Simulation summary

We ran HISS on NbMnGa (space group P63/mmc, no. 194) (remark: doubtful) and found that its spin polarisation near the Fermi level is 3.55 %.
When Cu4Ni2SiGeO10 (space group Cm) (+2.25% uniaxial strain along [001]) is calculated with PBEsol, the spin polarisation near the Fermi level is -7.10 % and the largest spin moment on one atom is 1.531 μB.
We ran MS2 on KFeTa2O6 (space group Fm-3m, no. 225) (remark: not the ground state) and found that its spin polarisation near the Fermi level is -75.00 % and its largest spin moment on one atom is 3.074 μB.
We ran r2SCAN on LaCuSb2O7Cl (space group P4/mmm) (at 6 GPa) and found that its spin polarisation near the Fermi level is -65.92 % and its largest spin moment on one atom is 0.691 μB.
We ran rVV10 on Cr2Ga2Se5 (space group P-3m1, no. 164) (remark: doubtful) and found that its spin polarisation near the Fermi level is 64.57 %.
We ran r2SCAN on Eu2Rh2Al8SiGe3 (space group I4mm, no. 107) (4 GPa) (remark: doubtful) and found that its spin polarisation near the Fermi level is 56.78 %.
When Y3MoS6 (space group R-3) is calculated with PBEsol (remark: not the ground state), the spin polarisation near the Fermi level is 31.49 % and the largest spin moment on one atom is 1.581 μB.
When DyInCu3Au (space group R3m, no. 160) is calculated with r2SCAN, the spin polarisation near the Fermi level is -86.31 % and the largest spin moment on one atom is 4.751 μB.
We ran r2SCAN on CdCr2VO6 (space group R3) (R3 order with 75% unlike pairs) and found that its spin polarisation near the Fermi level is 100 % and its largest spin moment on one atom is 2.564 μB.
We ran SCAN+rVV10 on NaReF6 (space group Fm-3m, no. 225) and found that its spin polarisation near the Fermi level is 100 % and its largest spin moment on one atom is 1.631 μB.
When Ba2DyBiO6 (space group Fm-3m) (at 8 GPa) is calculated with r2SCAN, the spin polarisation near the Fermi level is -97.88 % and the largest spin moment on one atom is 4.939 μB.
We ran HSE06 on PuGe3 (space group Pm-3m, no. 221) (remark: not the ground state) and found that its spin polarisation near the Fermi level is 22.18 % and its largest spin moment on one atom is 4.792 μB.